{"formula": "Cu3SbS2", "sg": "C2/m", "xc": "DFT-r2SCAN", "DOS at E_F with SOC [per eV per atom]": 0.51}